Simulation summary

When Mo4AuC2As (P-6m2) is calculated with SCAN, the V/N is 14 Å³ per atom.